Task: estimate the LDA result for TaMo2C2 (tantalum molybdenum carbide) (P4/mbm) (remark: doubtful: it includes the strain energy of another functional's geometry).
Answer: ΔE_f 0.13 eV atom⁻¹

Task: estimate the r2SCAN+rVV10 result for intermetallic ScNi2Al2 (P4/nmm).
Answer: ΔE_f -0.52 eV atom⁻¹

Q: What does r2SCAN give for La2CoPtGe4 (Amm2)?
A: The ΔE_f is -0.84 eV atom⁻¹.

Task: estimate the PET-MAD-S 1.6 (machine-learned potential) result for Sn5Se5S (C2/m).
Answer: ΔE_f -0.40 eV atom⁻¹

Task: estimate the LDA result for intermetallic CaCuBi (P4/nmm).
Answer: ΔE_f -0.50 eV atom⁻¹

Q: What does PBEsol give for intermetallic Ti3MoCo2 (P4/mmm)?
A: The ΔE_f is -0.32 eV atom⁻¹.

Q: What does r2SCAN+D3(BJ)+SOC give for Hf2PtSe3Te3 (Cm) (remark: doubtful: it includes the strain energy of another functional's geometry)?
A: The ΔE_f is -0.94 eV atom⁻¹.

Q: What does SOGGA give for intermetallic ScAgGa (P-6m2) (remark: doubtful: it includes the strain energy of another functional's geometry)?
A: The ΔE_f is -0.49 eV atom⁻¹.

Task: estimate the TM result for V2CrC2 (vanadium chromium carbide) (Cmc21) (remark: doubtful: it includes the strain energy of another functional's geometry).
Answer: ΔE_f -0.43 eV atom⁻¹

Q: What does PET-OMAD-S (machine-learned potential) give for Ti2Rh3 (I4/mmm)?
A: The ΔE_f is -0.71 eV atom⁻¹.

Q: What does TM give for NaAlSe2 (C2/m) (remark: doubtful: it includes the strain energy of another functional's geometry)?
A: The ΔE_f is -0.99 eV atom⁻¹.

Task: estimate the r2SCAN result for intermetallic Mg6InAl (P4/mmm).
Answer: ΔE_f -0.05 eV atom⁻¹

Task: estimate the SCAN+rVV10 result for CaBiO3 (calcium bismuth oxide) (R3).
Answer: ΔE_f -2.03 eV atom⁻¹

Task: estimate the MACE-MPA-0 (machine-learned potential) result for Ba3Al2GeSi (C2/c).
Answer: ΔE_f -0.43 eV atom⁻¹

Task: estimate the r2SCAN+D3(BJ)-ATM+SOC result for Mg8SiSn3 (Pm-3m).
Answer: ΔE_f -0.23 eV atom⁻¹

Task: estimate the PBEsol+D3(BJ) result for intermetallic Cu3In (P63/mmc) (remark: doubtful: it includes the strain energy of another functional's geometry).
Answer: ΔE_f -0.02 eV atom⁻¹

Q: What does SCAN+rVV10 give for Ti3Nb2Al2C3 (R3m) (remark: doubtful: it includes the strain energy of another functional's geometry)?
A: The ΔE_f is -0.81 eV atom⁻¹.

Q: What does r2SCAN give for Pu2RuOsB8 (Amm2) (remark: not the ground state)?
A: The ΔE_f is -0.62 eV atom⁻¹.

Task: estimate the PBEsol+D3(BJ) result for Ga4AlIn3As6Sb2 (Cm) (remark: doubtful: it includes the strain energy of another functional's geometry).
Answer: ΔE_f -0.15 eV atom⁻¹

Task: estimate the r2SCAN result for Sc2Pt4AlGe (scandium platinum aluminum germanide) (Amm2).
Answer: ΔE_f -1.15 eV atom⁻¹

Q: What does PBEsol give for Ca4MnHgO6 (calcium manganese mercury oxide) (C2/m)?
A: The ΔE_f is -2.29 eV atom⁻¹.

Q: What does HSE06 give for Pd3Se4 (palladium selenide) (C2/m)?
A: The ΔE_f is -0.33 eV atom⁻¹.

Q: What does PBEsol give for Pd2Sn2Te7Se (P1)?
A: The ΔE_f is -0.18 eV atom⁻¹.

Task: estimate the r2SCAN+rVV10 result for chalcopyrite CuInSe2 (I-42d).
Answer: ΔE_f -0.54 eV atom⁻¹
When it is measured, the formation enthalpy is -200 kJ/mol.